DFT results

formula, space group, system, functional, theoretical band gap [eV]
tetragonal MgYGe (magnesium yttrium germanide), #139, -, PBEsol, 0.0
CoIn2, -, "(101) film, about 8 Å thick, with Ir for the outermost Co", HSE06, 0.0
(100) orthorhombic Ga5PSb4 surface, #44, 6.3 Å thick film, sX-LDA, 0.4
wolframite-type ScTaO4, P2/c, -, GW (G₀W₀@r²SCAN), 6.0
Mn-Co compound Mn3Co, -, "(0001)-oriented film, thickness ≈ 8 Å", HSE06, 0.0
rhombohedral Y-Sc-Pd-Sn compound YScPd4Sn2, #166, -, HSE06, 0.0
YbAu2Si2 (ytterbium gold silicide), -, "(100)-oriented film, t ≈ 11 Å, outermost Au atoms replaced with Ni", HSE06, 0.0
BaSr8MgLa2, Imm2, -, HSE06, 0.0
Ir10CoNi, Cm, -, MS1, 0.0
(010) orthorhombic AlGa3P3As surface, #25, 9.7 Å thick film, PBEsol, 0.8
TiNiCuAl, F-43m, "(110) surface, 8.3 Å film", r²SCAN+rVV10, 0.0
cubic MgTi4O8 (magnesium titanium oxide), #216, -, HISS, 0.0